{"compound": "ZrCo2Al", "space_group": "P4/mmm", "system": "P4/mmm order with 33% unlike pairs", "method": "hybrid DFT (HSE06)", "remark": "doubtful: it includes the strain energy of another functional's geometry", "energy relative to the Fm-3m order [meV/atom]": 400.0}
{"compound": "MnCo2Al", "space_group": "Pm-3m", "method": "WC", "remark": "doubtful: it includes the strain energy of another functional's geometry", "energy relative to the Fm-3m order [meV/atom]": 57.50}
{"compound": "Co2MnGa", "space_group": "P4/mmm", "system": "P4/mmm order with 33% unlike pairs", "method": "RPA@PBEsol", "remark": "doubtful: it includes the strain energy of another functional's geometry", "energy relative to the Fm-3m order [meV/atom]": 57.77}
{"compound": "Sc2RuAu", "space_group": "P4/mmm", "method": "RPA@r²SCAN", "energy relative to the Fm-3m order [meV/atom]": -75.56}
{"compound": "Nb2MoAl", "space_group": "Pm-3m", "method": "hybrid DFT (HSE06)", "remark": "doubtful: it includes the strain energy of another functional's geometry", "energy relative to the Fm-3m order [meV/atom]": -52.45}
{"compound": "MgZrF6", "space_group": "P4/mmm", "system": "P4/mmm order with 67% unlike pairs", "method": "HISS", "remark": "doubtful: it includes the strain energy of another functional's geometry", "energy relative to the Fm-3m order [meV/atom]": 88.60}
{"compound": "Ba2MgWO6", "space_group": "P4/mmm", "system": "ordered, space group P4/mmm, 33% unlike pairs", "method": "DFT (LDA)", "remark": "doubtful: it includes the strain energy of another functional's geometry", "energy relative to the Fm-3m order [meV/atom]": 200.0}
{"compound": "Sr6AlGaO2", "space_group": "P4/mmm", "system": "ordered, space group P4/mmm, 33% unlike pairs", "method": "DFT (LDA)", "remark": "doubtful: it includes the strain energy of another functional's geometry", "energy relative to the Fm-3m order [meV/atom]": -0.552}